Simulation summary

In2Ga2N2AsSb (space group C2) by r2SCAN+rVV10 → density of states within about 0.2 eV of the Fermi energy 0.058 states/eV per atom
tungsten arsenide WAs (space group P4/nmm) by r2SCAN → density of states within about 0.2 eV of the Fermi energy 0.456 states/eV per atom, average band velocity magnitude at EF 6.516 10⁵ m/s
tantalum boride Ta3B4 (space group Immm), (001) biaxial strain, ε∥ = +2.4%, ε⊥ = 0 by r2SCAN → density of states within about 0.2 eV of the Fermi energy 0.269 states/eV per atom, ΔE vs. the undeformed cell 25.86 meV atom⁻¹, average in-plane stress (σxx + σyy)/2 (tensile > 0) 15.89 GPa
HfTiSiGe (space group P21/m), (001) in-plane biaxial strain of +1.6% by TPSS → density of states within about 0.2 eV of the Fermi energy 0.386 states/eV per atom
yttrium nickel germanide YNiGe2 (space group Cmcm) by r2SCAN → density of states within about 0.2 eV of the Fermi energy 0.392 states/eV per atom
BaNiO3-type barium titanium selenide, under uniaxial strain of -2% in the [0001] direction by HSE06 (remark: doubtful) → density of states within about 0.2 eV of the Fermi energy 0.086 states/eV per atom
Sr4CaZn (space group P4/mmm), -3.6% biaxial strain in the (001) plane by PBEsol+D3(BJ) → density of states within about 0.2 eV of the Fermi energy 1.122 states/eV per atom
Co4IrAl5 intermetallic (space group P4/mmm) by MS-B86bl (remark: doubtful: the cells may be in different spin or electronic states, so their differences needn't come from the stated change) → density of states within about 0.2 eV of the Fermi energy 0.291 states/eV per atom
AlBPSb (space group Pm), -3% biaxial strain in the (001) plane by PBEsol+D3(BJ) → density of states within about 0.2 eV of the Fermi energy 0.190 states/eV per atom
Pd3Ni4 (space group Immm) by MVS → density of states within about 0.2 eV of the Fermi energy 1.542 states/eV per atom, spin polarization near the Fermi level -85.66 %, largest local spin magnetic moment μ_spin 0.868 μB
Ti3Ni2Si3Ge (space group Cm) by r2SCAN+rVV10 → density of states within about 0.2 eV of the Fermi energy 0.432 states/eV per atom
Ag2TcFCl5 (space group I4mm) by r2SCAN → density of states within about 0.2 eV of the Fermi energy 0.904 states/eV per atom